Simulation summary

Formula; Symmetry; System; Theory; Result
IrMn; C2/m; +0.75% biaxial strain in the (001) plane; GGA-PBEsol; "cell parameter a 4.647 angstrom; length of lattice vector b 2.703 angstrom; c lattice constant 4.471 angstrom; crystallographic density D_x 15.58 g/cm3; ⟨d_NN⟩ 2.606 angstrom; minimum first-shell distance around Ir 2.606 angstrom"
MoSiC2; P3m1, no. 156; -; GGA-PBEsol; calculated bandgap energy 0.00 eV
Sn3Si; P-4m2, no. 115; -0.8% uniaxial strain along [110]; r²SCAN; volume 31.0 A^3/atom
SrCaPI; Pmm2, no. 25; -; GW (G₀W₀@PBEsol); calculated E_g^dir 2.102 eV